First-principles data

r2SCAN+rVV10 run on tetragonal (P42/nmc) ZrO2 co-doped with 12.5 at.% Gd and 12.5 at.% Nb (cation basis), stress-free, one quasi-random Zr24Gd4Nb4O64 cell finished: effective coordination number of Gd = 7.8, mean bond length of Gd = 2.344 Å, effective coordination number of Zr = 6.7, mean bond length of Zr = 2.155 Å, effective coordination number of Nb = 4.3, mean bond length of Nb = 1.913 Å